DFT results

compound & space group & method & remark & magnetic moment [μB/atom] \\
\hline
C-type Dy$_{2}$O$_{3}$ & - & r2SCAN & 4f moments left out & 0.00 \\
In$_{8}$Pb$_{2}$Tl & #12 & r2SCAN & - & 0.00 \\